mixed H/NH2-functionalized 3C-SiC(111) (Si face, H:NH2 = 2:1) by LDA (remark: counted from the hydrogen-terminated face) => added surface stress 0.00049 N/m